DFT results

formula; functional; result
Ba4Sb2O (001) on a TeO2 (100) substrate; r²SCAN+rVV10; "work of separation 1.42 J/m²; shortest distance across 2.53 Å; interface dipole -0.223 eV"
CuAu (101) deposited on TaN-ended Ta2N (−12−11); r²SCAN+rVV10; "work of separation 3.10 J/m²; work of adhesion (at most twice the metal's surface energy) 2.81 J/m²; contact angle 0 degrees; spacing 2.21 Å"